First-principles data

Crystal & Case & Method & Remark & Oxygen-17 quadrupolar coupling C_Q [MHz] & Asymmetry parameter η of the electric field gradient tensor \\
\hline
melt-quenched amorphous InGaZnO$_4$ (quench rate 3 K/ps) & O atom (bonded to 1 In, 1 Ga and 1 Zn at 1.83 to 2.06 Å), defect-free, quenched sample 5 & DFT-r2SCAN & such values missed their lab check; a learned potential made the glass & 5.02 & 0.46 \\